Calculated properties

We ran vdW-DF-cx on a two-dimensional (2D) nanosheet of HfSSe (C2/m, monoclinic) (layer count 5) and found that its VBM depth below vacuum is 5.9 eV. When substitutional Cs on the Ba site in Ba2Au4Sn3Sb (C222, orthorhombic) (substitution level 1/6) is calculated with DFT (PBEsol), the ΔE_sub is 2.0 eV. We ran DFT-LDA on the (100) facet of CaPd2Sn (Pna2_1, orthorhombic) (film thickness 3.7 Å) and found that its WF is 3.1 eV. We ran DFT (PBEsol) on Hf2TiNi (P4/mmm, tetragonal) and found that its V/N is 17 Å^3/atom. We ran PBEsol+DMFT on substitutional In on the Ge site in Mn3SnGe2 (P6/mmm, hexagonal) (substitution level 1/12) and found that its highest long-lived on-site d-electron moment in the paramagnetic (PM) phase is 2.162 μB and its largest unscreened (instantaneous) d-shell local moment is 2.747 μB. When the (100) surface of MnGa3 (P42/mnm) (6.2 Å film) is calculated with DFT (PBEsol) (remark: doubtful), the D(E) averaged from about 0.2 eV below to about 0.2 eV above EF is 0.530 states/eV per atom, the spin polarization ratio near the Fermi energy is 16.34 % and the maximum local spin moment is 2.782 μB. When substitutional Ni on the Li site in a sheet of LiH2N (with 25% nickel) is calculated with MS2, the E_vac − E_CBM is 3.0 eV. When substitutional W on the Ru site in RuO2 (ruthenium dioxide) (Pa-3, cubic) (substitution level 1/8) is calculated with DFT (PBEsol), the D(E) averaged from about 0.4 eV below to about 0.4 eV above EF is 0.592 states/eV per atom. When the (001) facet of CoAsTe (P2_13, cubic) (film thickness 11.8 Å) is calculated with DFT-LDA, the VBM depth below vacuum is 4.9 eV. When the (11-20) facet of RbK5P2 (P3m1, trigonal) (film thickness 5.7 Å) is calculated with hybrid DFT (HSE06), the VBM depth below vacuum is 2.0 eV. We ran PBE0 on CaGaI3 (C2/m) and found that its calculated widest gap in the density of states around EF is 4.544 eV and its calculated E_gap (HOMO-LUMO) is 4.544 eV. We ran PBEsol+DMFT on ScMo2Al3In (Fmm2, orthorhombic) and found that its highest long-lived on-site d-electron moment in the paramagnetic (PM) phase is 0.142 μB, its largest unscreened (instantaneous) d-shell local moment is 1.754 μB and its quasiparticle mass enhancement is 1.105. We ran DFT (PBEsol) on PdCuSn (I4/mmm) and found that its C33 is 165.2 GPa, its C44 is 46.49 GPa, its Poisson's ratio from the Hill-averaged bulk and shear moduli is 0.375, its polycrystalline P-wave velocity is 4.300 km s⁻¹, its speed of sound (shear waves, polycrystal) is 1.923 km s⁻¹ and its elastic Debye temperature θD is 254.7 K. We ran hybrid DFT (HSE06) on Sr substituting for Y in CaYIn6 (P4/mmm) (1 in 4) and found that its D(E) averaged from about 0.4 eV below to about 0.4 eV above EF is 0.411 states/eV per atom. We ran rVV10 on a sheet of NaAlP2Se6 (C2) (3 layers) and found that its energy of cleavage is 0.3 J/m². We ran HISS on FrPbSb (C2/m) and found that its D(E) averaged from about 0.2 eV below to about 0.2 eV above EF is 0.092 states/eV per atom. When Pt5Se4 (P21/c) is calculated with hybrid DFT (HSE06), the calculated band-gap energy is 0.0 eV. When the neutral Al vacancy (next to 2 As and 2 P) in Al4PAs2Sb (Amm2, orthorhombic) (32-atom supercell, referenced to the pure elements) is calculated with hybrid DFT (HSE06) (remark: doubtful: it includes the strain energy of another functional's geometry), the E_form is 5.1 eV. We ran DFT (PBEsol) on In8Al2As8BiSb (Pm, monoclinic) and found that its V/N is 29 Å^3/atom. We ran DD-RSH-CAM on substitutional Sn on the P site (site 2 of 2) in CsSiP2O7F (P2_1, monoclinic) (substitution level 1/8) (remark: doubtful) and found that its calculated widest gap in the density of states around EF is 6.548 eV. We ran DFT-LDA on the (11-20) facet of Cd5STe4 (R3m, rhombohedral) (film thickness 9.0 Å) (remark: doubtful: it includes the strain energy of another functional's geometry) and found that its surface energy σ is 0.3 J/m². When substitutional Sb on the Se site (site 8 of 10) in Ta2Nb2MoSe10 (Cm, monoclinic) (substitution level 1/30) is calculated with HSE06+D3(BJ) (remark: doubtful: the cells may differ in a second way, such as a distortion that only some of them made, so their differences needn't come from the stated change), the D(E) averaged from about 0.4 eV below to about 0.4 eV above EF is 0.350 states/eV per atom. We ran DFT (r2SCAN) on a two-dimensional (2D) nanosheet of Pt2S3Se (P2/m, monoclinic) (thickness 1 layer) and found that its E_vac − E_CBM is 4.5 eV. We ran optB86b-vdW on the (110) facet of SrZrO3 (strontium zirconate) (C2/c, monoclinic) (film thickness 11.1 Å) (remark: doubtful: it includes the strain energy of another functional's geometry) and found that its surface energy σ is 1.7 J/m².